Computed values

Compound & Space group & System & Functional & Remark & Result \\
\hline
ZnSnAsSb & R3m & +2% uniaxial strain along [1-100], other dimensions held & DFT (PBEsol) & doubtful & D(E) averaged from about 0.2 eV below to about 0.2 eV above E$_F$ 0.053 states/eV per atom \\
Al$_3$Cu$_2$Ir & No. 42 & under 1.5 GPa pressure & DFT-LDA & - & D(E) averaged from about 0.2 eV below to about 0.2 eV above E$_F$ 0.328 states/eV per atom \\
CuLiSn & No. 194 & - & MS2 & doubtful & D(E) averaged from about 0.2 eV below to about 0.2 eV above E$_F$ 0.244 states/eV per atom \\
SnGe3 & P-4m2 & - & DFT (PBE) & - & D(E) averaged from about 0.2 eV below to about 0.2 eV above E$_F$ 0.067 states/eV per atom \\
CoRhAl2 & P4/mmm & at 12 GPa & DFT (PBE) & - & D(E) averaged from about 0.2 eV below to about 0.2 eV above E$_F$ 0.366 states/eV per atom; spin polarization near E$_F$ 12.51 %; max. atomic spin moment m$_s$ 0.153 μB \\
CrZrCN & R3m & on the lattice of CrTiCN & r2SCAN meta-GGA & - & D(E) averaged from about 0.2 eV below to about 0.2 eV above E$_F$ 0.385 states/eV per atom; Fermi-surface average of v$_F$ 4.068 10⁵ m/s; spin polarization near E$_F$ 53.11 %; max. atomic spin moment m$_s$ 2.367 μB \\
AuTe2I & Pmma & -2.4% biaxial strain in the (001) plane & r2SCAN meta-GGA & doubtful & D(E) averaged from about 0.2 eV below to about 0.2 eV above E$_F$ 0.079 states/eV per atom \\
Au2Zn & Fd-3m & on the lattice of Au2Pb & DFT (PBE) & - & D(E) averaged from about 0.2 eV below to about 0.2 eV above E$_F$ 0.300 states/eV per atom \\
cubic O$_3$SrV & No. 221 & (111)-plane biaxial strain: +1% & PW91 & - & D(E) averaged from about 0.2 eV below to about 0.2 eV above E$_F$ 0.324 states/eV per atom; max. atomic spin moment m$_s$ 0.000 μB \\
Ag3Cu2AuSn2 & R3m & - & DFT (PBE) & - & D(E) averaged from about 0.2 eV below to about 0.2 eV above E$_F$ 0.243 states/eV per atom \\
GaAl3As4 & P-3m1 & -2.4% biaxial strain in the (11-20) plane & RPBE & - & D(E) averaged from about 0.2 eV below to about 0.2 eV above E$_F$ 0.275 states/eV per atom \\
Ag$_4$AuCuIn$_2$ & No. 25 & - & r2SCAN meta-GGA & - & D(E) averaged from about 0.2 eV below to about 0.2 eV above E$_F$ 0.298 states/eV per atom \\
Ag$_2$Cu$_4$Ni & No. 107 & - & vdW-DF-C09 & - & D(E) averaged from about 0.2 eV below to about 0.2 eV above E$_F$ 0.339 states/eV per atom \\
MoO$_6$Re & No. 123 & under 2.5 GPa pressure & r2SCAN meta-GGA & - & D(E) averaged from about 0.2 eV below to about 0.2 eV above E$_F$ 0.157 states/eV per atom \\
PdNi3Ge4 & Pm & -1.6% biaxial strain in the (010) plane & optB86b-vdW & - & D(E) averaged from about 0.2 eV below to about 0.2 eV above E$_F$ 0.286 states/eV per atom \\
diamond-structure Pb & Fd-3m & - & DFT (PBE) & - & D(E) averaged from about 0.2 eV below to about 0.2 eV above E$_F$ 0.307 states/eV per atom; Fermi-surface average of v$_F$ 7.663 10⁵ m/s \\
B2 RuSc & - & under 16 GPa pressure & DFT (PBE) & - & D(E) averaged from about 0.2 eV below to about 0.2 eV above E$_F$ 0.791 states/eV per atom; Fermi-surface average of v$_F$ 5.792 10⁵ m/s \\
NdZn$_2$Si$_2$ & #139 & - & DFT (PBEsol) & - & D(E) averaged from about 0.2 eV below to about 0.2 eV above E$_F$ 1.466 states/eV per atom; spin polarization near E$_F$ 70.19 %; max. atomic spin moment m$_s$ 3.117 μB \\
WNbSe2Te2 & P3m1 & - & DFT-LDA & - & D(E) averaged from about 0.2 eV below to about 0.2 eV above E$_F$ 0.565 states/eV per atom \\
AlMo$_3$Nb$_3$Rh & No. 25 & - & PW91 & - & D(E) averaged from about 0.2 eV below to about 0.2 eV above E$_F$ 1.182 states/eV per atom \\
Zr2CN & R-3m & - & LDA (VWN) & doubtful: the k-mesh, or the interpolation on it, may be too coarse & D(E) averaged from about 0.2 eV below to about 0.2 eV above E$_F$ 0.251 states/eV per atom \\
Al$_2$CoRu & No. 225 & under 15 GPa pressure & DFT (PBE) & - & D(E) averaged from about 0.2 eV below to about 0.2 eV above E$_F$ 0.468 states/eV per atom; Fermi-surface average of v$_F$ 5.027 10⁵ m/s \\
CrN$_2$Ti & No. 123 & - & DFT (PBEsol) & - & D(E) averaged from about 0.2 eV below to about 0.2 eV above E$_F$ 0.394 states/eV per atom; Fermi-surface average of v$_F$ 4.922 10⁵ m/s; max. atomic spin moment m$_s$ 2.288 μB \\
NbSeTe & No. 186 & - & r²SCAN+rVV10 & - & D(E) averaged from about 0.2 eV below to about 0.2 eV above E$_F$ 0.981 states/eV per atom \\
TaNb3N4 & Pmm2 & -3% biaxial strain in the (001) plane & DFT-LDA & - & D(E) averaged from about 0.2 eV below to about 0.2 eV above E$_F$ 0.202 states/eV per atom \\
PdNiSi2 & P21/m & - & DFT (PBE) & - & D(E) averaged from about 0.2 eV below to about 0.2 eV above E$_F$ 0.354 states/eV per atom \\
MgMo4Al & C2/m & - & revTPSS & - & D(E) averaged from about 0.2 eV below to about 0.2 eV above E$_F$ 0.761 states/eV per atom \\
Si$_5$Sn$_3$ & No. 156 & using the Ge$_3$Si$_5$ cell parameters & SCAN & - & D(E) averaged from about 0.2 eV below to about 0.2 eV above E$_F$ 0.095 states/eV per atom \\
Al$_7$Cu & No. 47 & - & DFT (PBE) & - & D(E) averaged from about 0.2 eV below to about 0.2 eV above E$_F$ 0.392 states/eV per atom \\
CoNi3Al4 & R-3m & +3% biaxial strain in the (0001) plane, other dimensions held & DFT (PBEsol) & - & D(E) averaged from about 0.2 eV below to about 0.2 eV above E$_F$ 0.527 states/eV per atom; strain energy E$_s$ 26.11 meV/atom; average in-plane stress (tensile positive) 11.34 GPa \\
AlMo$_6$Pt & No. 200 & - & r2SCAN meta-GGA & doubtful & D(E) averaged from about 0.2 eV below to about 0.2 eV above E$_F$ 0.553 states/eV per atom \\
S$_2$Se$_2$SnTa & No. 156 & (0001)-plane biaxial strain: -2.4% & DFT-LDA & - & D(E) averaged from about 0.2 eV below to about 0.2 eV above E$_F$ 0.313 states/eV per atom \\